Simulation summary

hybrid DFT (HSE06) run on trigonal RbK2Br3 in P-3m1, with the lattice vectors of RbK2I3 finished: theoretical Eg (direct) = 4.977 eV
hybrid DFT (HSE06) run on rhombohedral Li4BaP2 in R-3m finished: theoretical Eg (direct) = 2.002 eV